r2SCAN+D4 gives SbAsF₈ (P1) an enthalpy of formation of -2.4 eV/atom.